Computed values

Crystal & System & Method & Remark & ΔE_seg vs. mid-slab site (< 0 if segregation is favored) [eV per Al] \\
\hline
a free-standing (111) film of 6 cation layers cut from monoclinic (P21/c) ZrO2 & bare, doped with 1 Al for Zr and 1 interstitial H per 49 Å² cell, dopants in the second cation layer & r2SCAN+rVV10 & this method missed its lab check & -0.294 \\